RbReF6 (space group R-3, No. 148)
functional: r2SCAN
shear modulus: 9 GPa
Young's modulus: 23 GPa

LaTa2Ru3 (space group P4/mmm)
functional: r2SCAN
shear modulus: 63 GPa
Young's modulus: 168 GPa

Sr6Ta5O18 (space group R-3, No. 148)
functional: r2SCAN
shear modulus: 73 GPa
Young's modulus: 187 GPa

NbVO5 (space group P4/n, No. 85)
functional: r2SCAN+U+rVV10
shear modulus: 51 GPa
Young's modulus: 114 GPa

Ti3Ir2SnO (space group Fd-3m)
functional: r2SCAN
shear modulus: 87 GPa
Young's modulus: 228 GPa

Si39C41 (space group P-4, No. 81)
functional: r2SCAN
shear modulus: 205 GPa
Young's modulus: 475 GPa

Zn2Be8PoTe9 (space group P1, No. 1)
functional: r2SCAN+rVV10
shear modulus: 37 GPa
Young's modulus: 92 GPa

SrCa3Lu8O16 (space group Pmc21, No. 26)
functional: r2SCAN
shear modulus: 75 GPa
Young's modulus: 188 GPa

Rb2Pt2In (space group Immm, No. 71)
functional: r2SCAN+rVV10
shear modulus: 19 GPa
Young's modulus: 51 GPa

KNaCu2O4 (space group Pmmn)
functional: r2SCAN+U
shear modulus: 20 GPa
Young's modulus: 52 GPa

BC2N (space group Cm, No. 8)
functional: r2SCAN
shear modulus: 101 GPa
Young's modulus: 242 GPa
experimental value: BC2N (cubic (c-BC2N)): shear modulus = 238 GPa (polycrystal, nanostructure, nanocrystalline, Brillouin scattering)

HgAs2O6 (space group P-31m, No. 162)
functional: r2SCAN
shear modulus: 45 GPa
Young's modulus: 122 GPa

Zr4C2O3 (space group R-3m, No. 166)
functional: r2SCAN
shear modulus: 112 GPa
Young's modulus: 285 GPa

La4GeN3 (space group P21/m)
functional: r2SCAN
shear modulus: 38 GPa
Young's modulus: 101 GPa

Pd3Se2 (space group R32, No. 155)
functional: r2SCAN
shear modulus: 33 GPa
Young's modulus: 89 GPa

BiZnF7 (space group Pmma, No. 51)
functional: r2SCAN+rVV10
shear modulus: 11 GPa
Young's modulus: 29 GPa